Simulation summary

Formula; Symmetry; Case; Method; Remark; Defect formation energy [eV]
HfTaC₂; P4/mmm; neutral carbon vacancy (V_C) (next to 4 Hf and 2 Ta), 32-atom cell, μ_i = μ_i(pure element); PET-MAD-S 1.6 (machine-learned potential); -; 1.26
ordered Al₀.₂₅Ga₀.₇₅As₀.₂₅P₀.₇₅; R3m; neutral gallium vacancy (V_Ga), 32-atom cell, μ_i = μ_i(pure element); DFT (r2SCAN); doubtful: it includes the strain energy of another functional's geometry; 4.57
Si₃C; R3̄m; neutral silicon vacancy (V_Si) (next to 3 C), 32-atom supercell, Si-rich conditions; MACE-MPA-0 (machine-learned potential); -; 3.28
LuGa₃; Pm3̄m; neutral gallium on the lutetium site (Ga_Lu), 32-atom supercell, Ga-rich conditions; DFT (r2SCAN); -; 1.35
beta-SnTe; -; neutral tin vacancy (V_Sn), 32-atom supercell, Te-rich conditions; DFT (PBEsol); doubtful; 0.38
ordered MoS₁.₅Se₀.₅; P3m1; neutral sulfur vacancy (V_S) (site 2 of 3), 24-atom cell, μ_i = μ_i(pure element); PET-OMat-S+D3(BJ) (machine-learned potential); -; 3.55
AlAs; -; neutral arsenic on the aluminum site (As_Al), 32-atom supercell, Al-rich conditions; LAK; doubtful: it includes the strain energy of another functional's geometry; 3.98
ordered In₀.₂₅Ga₀.₇₅Se₀.₅S₀.₅; P3m1; neutral selenium vacancy (V_Se) (site 1 of 2), 32-atom cell, μ_i = μ_i(pure element); PET-OMat-S+D3(BJ) (machine-learned potential); -; 2.79
SnSi3O8; Cmmm; neutral O vacancy (next to 3 Si), 24-atom cell, from the pure elements; DFT (PBEsol); -; 6.31
NbW₃Se₈; Pmm2; neutral tungsten vacancy (V_W) (site 3 of 3), 24-atom cell, μ_i = μ_i(pure element); rev-vdW-DF2; -; 3.44
LaAlSi; I41md; neutral Si-on-Al antisite, 30-atom cell, from the pure elements; AM05; doubtful: it includes the strain energy of another functional's geometry; 0.09
Mg₅Au; R32; neutral gold on the magnesium site (Au_Mg) (next to 3 Au and 9 Mg), 24-atom supercell, Mg-rich conditions; DFT (PBE); -; 0.10
ordered AlSe₀.₂₅S₀.₇₅; P3m1; neutral aluminum vacancy (V_Al) (site 3 of 4), 32-atom cell, μ_i = μ_i(pure element); DFT (LDA); doubtful: it includes the strain energy of another functional's geometry; 2.99
NbMo₃S₈; Pmm2; neutral sulfur vacancy (V_S) (site 2 of 4), 24-atom cell, μ_i = μ_i(pure element); DFT (r2SCAN); doubtful: it includes the strain energy of another functional's geometry; 3.19
Cd₅HgS₅Se; P31m; neutral cadmium vacancy (V_Cd) (next to 4 S), 36-atom cell, μ_i = μ_i(pure element); DFT (r2SCAN); -; 4.39
Pb3ZrTi2O9; P4mm; neutral Pb vacancy (site 3 of 3), 30-atom cell, from the pure elements; DFT (PBE); doubtful; 4.80
ZrCuSiAs; P4/nmm; neutral silicon on the copper site (Si_Cu), 32-atom cell, μ_i = μ_i(pure element); DFT (LDA); doubtful: it includes the strain energy of another functional's geometry; 1.79
HfMoAs₂; Imm2; neutral arsenic vacancy (V_As) (next to 4 Hf and 2 Mo), 36-atom cell, μ_i = μ_i(pure element); DFT (PBEsol); -; 3.59
ordered Hf₀.₇₅Zr₀.₂₅NbN₂; P6̄m2; neutral zirconium on the hafnium site (Zr_Hf), 32-atom cell, μ_i = μ_i(pure element); MACE-MPA-0 (machine-learned potential); -; 0.17
Si2SnGe; P-4m2; neutral Ge-on-Si antisite, 32-atom cell, from the pure elements; DFT (PBE); -; -0.14
ordered Mg₀.₂₅Cd₀.₅Zn₀.₂₅S; P3m1; neutral sulfur vacancy (V_S) (next to 1 Cd and 3 Mg), 32-atom cell, μ_i = μ_i(pure element); PET-OMat-S (machine-learned potential); -; 3.51
C14 ZrOs₂; -; neutral zirconium on the osmium site (Zr_Os) (6-fold site), 36-atom supercell, Os-rich conditions; SevenNet-0 (machine-learned potential); -; 1.72
alpha-AlF3; R-3c; neutral F vacancy, 32-atom cell, Al-rich; DFT (PBEsol); -; 2.09
CuZr2Sb3; P-4m2; neutral Sb vacancy (5-fold site), 24-atom cell, from the pure elements; DFT (PBEsol); -; 2.97
WSSe; P3̄m1; neutral tungsten vacancy (V_W), 24-atom cell, μ_i = μ_i(pure element); DFT (r2SCAN); doubtful: it includes the strain energy of another functional's geometry; 5.41
stannite-type Cu₂CoSiS₄; -; neutral silicon vacancy (V_Si), 32-atom cell, μ_i = μ_i(pure element); PET-OMat-S (machine-learned potential); not the ground state; 2.68
Y₂Tl₅In; I4/mmm; neutral thallium vacancy (V_Tl) (next to 2 In, 6 Tl and 4 Y), 32-atom cell, μ_i = μ_i(pure element); DFT (LDA); doubtful: it includes the strain energy of another functional's geometry; 1.07
Hf₃SSe₅; Cm; neutral selenium vacancy (V_Se) (site 1 of 5), 27-atom cell, μ_i = μ_i(pure element); PBE+D3(BJ); -; 3.47
ordered Ba₀.₅Sr₀.₅TiO₃; Cm; neutral titanium vacancy (V_Ti) (site 1 of 2), 30-atom cell, μ_i = μ_i(pure element); DFT (r2SCAN); doubtful: it includes the strain energy of another functional's geometry; 16.05
Si₅C₃; P4̄3m; neutral carbon self-interstitial (Cᵢ), 32-atom supercell, C-rich conditions; PBE+D3; doubtful: it includes the strain energy of another functional's geometry; 1.84
MgCu₂; Fd3̄m; neutral oxygen interstitial (Oᵢ), 24-atom supercell, Mg-rich conditions; DFT (r2SCAN); doubtful; -2.22
SrHfCu₁₀; P6/mmm; neutral copper vacancy (V_Cu) (site 1 of 3), 36-atom cell, μ_i = μ_i(pure element); PET-OMat-S+D3(BJ) (machine-learned potential); -; 1.37